Calculations on lead dibromide (#62) (+1% uniaxial strain parallel to [100]) with r2SCAN+rVV10 yield an energy relative to the unstrained cell of 0.169 meV/atom and a uniaxial stress, positive in tension of 0.212 GPa.

With PBEsol, we obtain for ZnGaPS (R3m) (-0.5% biaxial strain in the (0001) plane) an energy relative to the unstrained cell of 0.660 meV/atom and a mean in-plane stress, positive in tension of -0.906 GPa.

Calculations on Pt4GeSi3 (Pm) (-3.6% biaxial strain in the (100) plane, other dimensions held) with SevenNet-l3i5 (machine-learned potential) yield an energy relative to the unstrained cell of 43.12 meV/atom and a mean in-plane stress, positive in tension of -13.40 GPa.

Calculations on SnSiO$_{4}$ (#30) (+1.12% shear deformation between [001] and [010]) with rigid-ion Morse (force field) yield an energy relative to the unstrained cell of 0.375 meV/atom and a shear stress of 1.035 GPa.

With PET-OMat-S (machine-learned potential), we obtain for Al3V3N8 (P-6) (+0.75% shear strain between [1-100] and [0001]) an energy relative to the unstrained cell of 0.095 meV/atom and a shear stress of 0.317 GPa.

With GFN1-xTB (tight binding), we obtain for SiGe (#166) ((11$\bar{2}$0)-plane biaxial strain: -1.5%) an energy relative to the unstrained cell of 4.932 meV/atom and a mean in-plane stress, positive in tension of -2.283 GPa.

With rigid-ion Morse (force field), we obtain for Sr$_{2}$TiSnO$_{6}$ (#225) (uniaxially strained by +3% along [110], zero transverse strain) an energy relative to the unstrained cell of 9.814 meV/atom and a uniaxial stress, positive in tension of 7.971 GPa.

Calculations on Ga$_{5}$AlSb$_{6}$ (#156) ((11$\bar{2}$0)-plane biaxial strain: +0.75%) with r2SCAN yield an energy relative to the unstrained cell of 1.052 meV/atom and a mean in-plane stress, positive in tension of 0.839 GPa.